DFT results

InAl3As4 (space group P-43m), Y on In's site, an ordered alloy | r²SCAN | minimum Y–As interatomic distance in charge state 0 2.74 Å | distance of the Y atom from the lattice site, charge 0 0.02 Å